- Sc$_6$Se$_2$TeS$_3$ (space group #5): PET-OMAD-S (machine-learned potential) transverse speed of sound in a polycrystal 3.215 km/s, elastic Debye temperature 398.4 K
- Ce$_4$TeSe$_3$Cl$_4$ (space group #107): SevenNet-l3i5 (machine-learned potential) transverse speed of sound in a polycrystal 2.051 km/s, elastic Debye temperature 232.0 K
- Pt6Zn2PbSb3 (space group Pm): r²SCAN transverse speed of sound in a polycrystal 1.694 km/s, elastic Debye temperature 210.9 K
- Li$_4$V$_4$Os$_4$Sn$_3$Pb (space group #215): SOGGA transverse speed of sound in a polycrystal 2.239 km/s, elastic Debye temperature 307.0 K
- YRu$_4$As$_2$P$_{10}$ (space group #1): SevenNet-l3i5 (machine-learned potential) transverse speed of sound in a polycrystal 2.832 km/s, elastic Debye temperature 377.3 K
- PtPdV6Si3Ge (space group Pm): PET-OMat-S (machine-learned potential) transverse speed of sound in a polycrystal 2.676 km/s, elastic Debye temperature 373.5 K
- CrAsTe (space group #29): GGA-PBEsol transverse speed of sound in a polycrystal 2.761 km/s, elastic Debye temperature 332.8 K
- Rh$_3$Cu$_2$Ag$_2$ (space group #63): MACE-MPA-0 (machine-learned potential) transverse speed of sound in a polycrystal 2.215 km/s, elastic Debye temperature 301.2 K
- Ba$_3$SrPo$_4$ (space group #221): r²SCAN transverse speed of sound in a polycrystal 1.656 km/s, elastic Debye temperature 153.8 K
- La$_4$Cd$_2$Zn$_2$Sb$_3$PO$_4$ (space group #42): MACE-MPA-0 (machine-learned potential) transverse speed of sound in a polycrystal 2.081 km/s, elastic Debye temperature 249.1 K
- Co$_2$Ru$_4$Ni$_6$Cu$_3$ (space group #12): PET-OMat-S (machine-learned potential) transverse speed of sound in a polycrystal 3.085 km/s, elastic Debye temperature 450.0 K
- Rh$_3$Ni$_4$ (space group #139): GGA-PBEsol transverse speed of sound in a polycrystal 3.287 km/s, elastic Debye temperature 478.6 K